Calculated properties

GdVO4 [I41/amd], +1% uniaxial strain along [110] / HSE06 / total magnetic moment per atom: 1.2 μB per atom
CmSe$_{2}$ [Fm$\bar{3}$m] / rMS-RPBEl / total magnetic moment per atom: 2.0 μB per atom
Ca$_{2}$CeIr [Cmcm] / HSE03 / total magnetic moment per atom: 0.3 μB per atom
LiLu2FeO6 [R-3], spins up-up-down / HSE06 / total magnetic moment per atom: 0.1 μB per atom
C$_{6}$H$_{15}$Cl$_{3}$CuN$_{2}$O [Pna2$_{1}$], at 1 GPa / r²SCAN+D3(BJ) / total magnetic moment per atom: 0.0 μB per atom
Fe$_{2}$B (diiron boride) [I4/mcm], +2.4% biaxial strain in the (001) plane / TM / total magnetic moment per atom: 1.3 μB per atom [experimental value: unstrained Fe2B (CuAl2 type, I4/mcm): saturation moment per atom = 1.27 μB]
MnNiP [P4/nmm] / HSE06 / total magnetic moment per atom: 1.0 μB per atom
LaCo [P6$_{3}$/mmc], +0.5% biaxial strain in the (0001) plane / HLE17 (remark: doubtful) / total magnetic moment per atom: 0.1 μB per atom
Fe$_{4}$ZnGa [C2/m], spins up-up-down / r2SCAN / total magnetic moment per atom: 0.6 μB per atom
Ti3Nb3Pb2 [R32] / HSE06 / total magnetic moment per atom: 0.4 μB per atom
Ti7Sn [I4/mmm] / PBEsol / total magnetic moment per atom: 0.1 μB per atom
MgCu$_{2}$Cl$_{6}$ [C2/m] / r²SCAN+rVV10 / total magnetic moment per atom: 0.2 μB per atom
LiSr$_{2}$RuO$_{6}$ [I4/m] / HSE06 / total magnetic moment per atom: 0.1 μB per atom
NbMn$_{2}$Ga [Fm$\bar{3}$m], spins alternating (111) planes / MVS / total magnetic moment per atom: 0.0 μB per atom
MoMnAs [P4/nmm], -3% uniaxial strain along [100] / EV93 / total magnetic moment per atom: 0.0 μB per atom
VAu5Ag2 [I4/mmm] / GAM / total magnetic moment per atom: 0.4 μB per atom